Computed values

the reaction Rh(C2H4)2(acac)* → Rh(C2H4)(acac)* + C2H4* on Rh(111) precovered with 23.5 B per nm² (1.57 nm² cell, acac: acetylacetonate) was studied in RPBE//rev-vdW-DF2 (remark: the layer has a lower arrangement that the search missed; the surface itself rearranges; the search may have missed a lower arrangement of the layer; it binds differently on the clean surface; the clean surface's value is doubtful), where its energy of the transition state less that on the clean surface, both relative to the gas equals -0.75 eV.

Within r2SCAN+rVV10//rev-vdW-DF2, the reaction TiCpCl3* → Ti(cyclo[CCHCHCHCH])Cl3* + H* on Al-terminated Al3Ti(110) precovered with 8.6 Cl per nm² (lateral cell area: 1.4 nm²) (remark: the same calculation in rev-vdW-DF2 missed its lab check on clean surfaces' barriers; the surface itself rearranges; the layer rearranges into a higher form than its reference, and a lower one may exist; may include a further rebuilding of the surface; the layer is metastable; it binds differently on the clean surface) is found to have an energy of the transition state less that on the clean surface, both relative to the gas of 1.63 eV.

Within r2SCAN+rVV10//rev-vdW-DF2, the reaction Ni(iPr-dad)2* → Ni(iPr-dad)* + iPr-dad* on Al/Ni-terminated NiAl(110) precovered with 21.9 Ni per nm² (1.64 nm² cell, iPr-dad: 1,4-diisopropyl-1,4-diazabutadiene) (remark: the same calculation in rev-vdW-DF2 missed its lab check on clean surfaces' barriers; the barrier may be far too high, as the path may not begin at the reactant's lowest pose; may include the slab's own magnetism; the program warned about an electronic state; DFT didn't follow the whole path; it binds differently on the clean surface; the clean surface's value is doubtful) is found to have an energy of the transition state less that on the clean surface, both relative to the gas of -1.48 eV.

Within rev-vdW-DF2, Ir(acac)3* → Ir(acac)2* + acac* on Zn-precovered Ir(111) (15.5 Zn/nm²) (1.61 nm² cell, acac: acetylacetonate) (remark: this method missed its lab check on clean surfaces' barriers; the clean surface was searched harder than the layer; it binds differently on the clean surface; the clean surface's value is doubtful) is found to have an energy of the transition state less that on the clean surface, both relative to the gas of 2.38 eV.

Within optB88-vdW//rev-vdW-DF2, the reaction Ru(Me-amd)2(CO)2* → Ru(CH3NC(CH3)NCH2)(Me-amd)(CO)2* + H* on Ru(0001) precovered with 10.1 H per nm² (1.59 nm² cell, Me-amd: N,N'-dimethylacetamidinate) (remark: the same calculation in rev-vdW-DF2 missed its lab check on clean surfaces' barriers; a stray imaginary mode, so a lower structure may lie near; the search may have missed a lower arrangement of the layer; the clean surface was searched harder than the layer) is found to have an energy of the transition state less that on the clean surface, both relative to the gas of 1.27 eV.

the reaction Ni(PF3)* → Ni* + PF3* on Ni-terminated δ-Ni2Si(100) (axes b < a < c) precovered with 1.9 PF3 per nm² (lateral cell area: 1.05 nm²) was studied in r2SCAN+rVV10//rev-vdW-DF2 (remark: the same calculation in rev-vdW-DF2 missed its lab check on clean surfaces' barriers; the clean surface's value is doubtful), where its energy of the transition state less that on the clean surface, both relative to the gas equals 0.15 eV.

Within rev-vdW-DF2, the reaction SiH3CH3* → SiH2CH3* + H* on Co/Si-terminated CoSi(100) precovered with 1.3 iPr-amd per nm² (1.56 nm² cell, iPr-amd: N,N'-diisopropylacetamidinate) (remark: this method missed its lab check on clean surfaces' barriers; the clean surface's cell may differ in width) is found to have an energy of the transition state less that on the clean surface, both relative to the gas of 0.07 eV.

Within r2SCAN+rVV10//rev-vdW-DF2, the reaction SiH2I2* → SiHI2* + H* on Si-terminated CoSi2(111) precovered with 9.0 Cl per nm² (1.12 nm² cell) (remark: the same calculation in rev-vdW-DF2 missed its lab check on clean surfaces' barriers; the surface itself rearranges; the layer rearranges into a higher form than its reference, and a lower one may exist; may include a further rebuilding of the surface; the clean surface's value is doubtful) is found to have an energy of the transition state less that on the clean surface, both relative to the gas of 2.58 eV.

Within rev-vdW-DF2, the decomposition of surface-bound SiHCl₃ to surface-bound SiHCl₂ and Cl on Si-terminated MnP-type RhSi(011) (b < a < c) bearing a Rh precoverage of 20.2 per nm² (lateral cell area: 1.58 nm²) (remark: this method missed its lab check on clean surfaces' barriers; the clean surface's value is doubtful; the saddle is mainly another motion than the bond's breaking) is found to have an energy of the transition state less that on the clean surface, both relative to the gas of -0.37 eV.

Within r2SCAN+rVV10//rev-vdW-DF2, the reaction NiCp2* → Ni(Cp)* + (Cp)* on Ni/Si-terminated NiSi(111) precovered with 1.3 (Cp) per nm² (lateral cell area: 1.54 nm²) (remark: the same calculation in rev-vdW-DF2 missed its lab check on clean surfaces' barriers; the saddle is mainly another motion than the bond's breaking; the clean surface's value is doubtful) is found to have an energy of the transition state less that on the clean surface, both relative to the gas of 0.01 eV.

Within RPBE//rev-vdW-DF2, the Langmuir–Hinshelwood step H₂* + Cl* → HCl* + H* on Cl-precovered (7.8 Cl per nm²) Al/Ir-terminated IrAl(110) (lateral cell area: 1.02 nm²) (remark: the layer rearranges into a higher form than its reference, and a lower one may exist; the clean surface's value is doubtful; it binds differently on the clean surface) is found to have an energy of the transition state less that on the clean surface, both relative to the gas of 1.20 eV.

the Langmuir–Hinshelwood step HCOOH* + Br* → HCOO* + HBr* on the (321) surface of Mo precovered with 6.3 Br per nm² (lateral cell area: 1.11 nm²) was studied in RPBE//rev-vdW-DF2 (remark: the layer rearranges into a higher form than its reference, and a lower one may exist; it binds differently on the clean surface), where its energy of the transition state less that on the clean surface, both relative to the gas equals 2.73 eV.

Within optB88-vdW//rev-vdW-DF2, the surface reaction Si₂H₆(a) → SiH₃SiH₂(a) + H(a) on the Si termination of NbSi₂(101̄2) in the presence of 13.7 preadsorbed Si atoms per nm² (lateral cell area: 1.53 nm²) (remark: the same calculation in rev-vdW-DF2 missed its lab check on clean surfaces' barriers; the layer has a lower arrangement that the search missed; it binds differently on the clean surface) is found to have an energy of the transition state less that on the clean surface, both relative to the gas of 1.01 eV.

the reaction Cu(acac)2* + H* → Cu(acac)* + Hacac* on Al-terminated θ-CuAl2(001) precovered with 16.4 H per nm² (1.83 nm² cell, Hacac: acetylacetone (enol), acac: acetylacetonate) was studied in RPBE//rev-vdW-DF2 (remark: the surface itself rearranges; the layer rearranges into a higher form than its reference, and a lower one may exist; may include a further rebuilding of the surface; the clean surface was searched harder than the layer; only an estimate, as no saddle converged; it binds differently on the clean surface; the clean surface's cell may differ in width; further bonds break past the saddle), where its energy of the transition state less that on the clean surface, both relative to the gas equals 0.93 eV.

Within r2SCAN+rVV10//rev-vdW-DF2, the reaction HCl* → Cl* + H* on Al-terminated RuAl(100) precovered with 5.6 Cl per nm² (1.07 nm² cell) (remark: the same calculation in rev-vdW-DF2 missed its lab check on clean surfaces' barriers; the search may have missed a lower arrangement of the layer; it binds differently on the clean surface; the clean surface's value is doubtful) is found to have an energy of the transition state less that on the clean surface, both relative to the gas of -0.28 eV.

the Si₃H₈* + F* → SiH₃SiH₂SiH₂* + HF* step on Si-terminated TaSi₂(101̄2) bearing a F precoverage of 15.7 atoms per nm² (lateral cell area: 1.53 nm²) was studied in r2SCAN+rVV10//rev-vdW-DF2 (remark: the same calculation in rev-vdW-DF2 missed its lab check on clean surfaces' barriers; the layer has a lower arrangement that the search missed; the barrier may be far too high, as the path may not begin at the reactant's lowest pose; the surface itself rearranges; the layer rearranges into a higher form than its reference, and a lower one may exist; the search may have missed a lower arrangement of the layer; may include a further rebuilding of the surface; the clean surface was searched harder than the layer; it binds differently on the clean surface; the clean surface's value is doubtful), where its energy of the transition state less that on the clean surface, both relative to the gas equals 1.33 eV.

Within RPBE//rev-vdW-DF2, the decomposition of surface-bound MoCl₄ to surface-bound MoCl₃ and Cl on Si-terminated Mo₃Si(110) bearing an Cl precoverage of 7.4 per nm² (lateral cell area: 1.35 nm²) (remark: the layer rearranges into a higher form than its reference, and a lower one may exist) is found to have an energy of the transition state less that on the clean surface, both relative to the gas of 3.79 eV.

Within rev-vdW-DF2, the surface step SiH₃N(CH₃)₂* → N(CH₃)₂* + SiH₃* on Si-terminated C54-TiSi₂(111) with a preadsorbed Cl coverage of 10.3 nm⁻² (lateral cell area: 1.36 nm²) (remark: this method missed its lab check on clean surfaces' barriers; the layer has a lower arrangement that the search missed; the barrier may be too high, as the path starts above the reactants' lowest state; the surface itself rearranges; counts from the reactant's rearranged layer; the top may be too high, as its layer is in a higher form than the reactant's; may include a further rebuilding of the surface; DFT didn't follow the whole path; it binds differently on the clean surface; the clean surface's value is doubtful) is found to have an energy of the transition state less that on the clean surface, both relative to the gas of 2.90 eV.

Within optB88-vdW//rev-vdW-DF2, the splitting of surface-bound SiCl₃ into adsorbed SiCl₂ and one chlorine adatom on the silicon-terminated (111) face of NiSi₂ precovered with 7.8 oxygen atoms per square nanometer (lateral cell area: 1.15 nm²) (remark: the same calculation in rev-vdW-DF2 missed its lab check on clean surfaces' barriers; the layer has a lower arrangement that the search missed; the surface itself rearranges; counts from the reactant's rearranged layer; the search may have missed a lower arrangement of the layer; may include a further rebuilding of the surface) is found to have an energy of the transition state less that on the clean surface, both relative to the gas of 0.00 eV.